Calculated properties

r²SCAN+U predicts that triclinic Li₁₂MgFe₃(HPO₄)₄(PO₄)₄ in P1̄ has an enthalpy of formation of -2.4 eV per atom.
r²SCAN+rVV10 gives tetragonal ZnBeGe₂N₄ in I4̄ an enthalpy of formation of -0.6 eV per atom.
r2SCAN meta-GGA gives rhombohedral HfGa₈C₇ in R3̄m an enthalpy of formation of 0.3 eV per atom.
r²SCAN+rVV10 predicts that Sr2IrZn in Amm2 has an enthalpy of formation of -0.3 eV per atom.
r²SCANh gives monoclinic Bi₁₆Zr₇TiO₄₀ in Cm an enthalpy of formation of -2.1 eV per atom.
HSE06 hybrid DFT gives monoclinic TlAg₃Ga₂₀S₃₂ in C2 (no spin) an enthalpy of formation of -0.7 eV per atom.
r²SCAN+rVV10 predicts that monoclinic K₄CdO₃ in Cc has an enthalpy of formation of -1.3 eV per atom.
HSE06 hybrid DFT predicts that monoclinic Cu₂ZnIn₂S₅ in Cm has an enthalpy of formation of -0.7 eV per atom.
r2SCAN meta-GGA predicts that Li4TeO5 in P-1 has an enthalpy of formation of -1.9 eV per atom.
r2SCAN meta-GGA gives rhombohedral NiTi₄V₇O₂₈ in R3 an enthalpy of formation of -2.5 eV per atom.
r²SCAN+rVV10 gives cubic Ba₆ZrS₈ in Fm3̄m an enthalpy of formation of -2.3 eV per atom.
r2SCAN meta-GGA gives monoclinic Fe₆GaAl₅ in C2/m an enthalpy of formation of -0.2 eV per atom.
r²SCAN+rVV10 predicts that enargite-type Cu₃PS₄ has an enthalpy of formation of -0.4 eV per atom.
HSE06+D3 predicts that tetragonal Pb₁₈ZrTiO₂₂ in I4 has an enthalpy of formation of -1.4 eV per atom.
r2SCAN meta-GGA predicts that MgNi6Ga6 in P6/mmm has an enthalpy of formation of -0.4 eV per atom.
r2SCAN meta-GGA predicts that monoclinic Li₂CuAlO₄ in P2/m has an enthalpy of formation of -2.1 eV per atom.
r²SCAN+rVV10 gives tetragonal Mg₂CdZn₂Se₅ in I4̄m2 an enthalpy of formation of -1.0 eV per atom.
HSE06+D3 predicts that monoclinic GeAsTe₃ in P2₁/m has an enthalpy of formation of 0.0 eV per atom.
r²SCANh gives cubic Mg₆TiO₈ in Fm3̄m an enthalpy of formation of -3.1 eV per atom.
r2SCAN meta-GGA predicts that kesterite AgCuZnSnSe₄ has an enthalpy of formation of -0.4 eV per atom.
r2SCAN meta-GGA gives Mn2FeIr in F-43m an enthalpy of formation of -0.2 eV per atom.
r²SCAN+rVV10 gives SrMg6Zn3 in C2/m an enthalpy of formation of -0.1 eV per atom.
r2SCAN meta-GGA gives hexagonal Zr₂Fe₃Al in P6₃/mmc an enthalpy of formation of -0.3 eV per atom.
r2SCAN meta-GGA predicts that orthorhombic SrZrO₃ in Pnma has an enthalpy of formation of -3.6 eV per atom. In the lab, SrZrO3 (Pnma) shows a formation enthalpy of -1767.3 kJ/mol (298 K).